Simulation summary

Q: What does DFT (PBEsol) give for a neutral selenium antisite on the sulfur site in CuAlSSe in Cm (under -2.25% of biaxial strain in the (11-20) plane (on the ordered crystal's own axes), 36-atom cell, from the pure elements) (remark: doubtful: it includes the strain energy of another functional's geometry)?
A: The formation energy is 0.68 eV.

Q: What does LDA (VWN) give for WNi in P4/mmm?
A: The density of states within about 0.2 eV of the Fermi level is 0.909 states/eV per atom.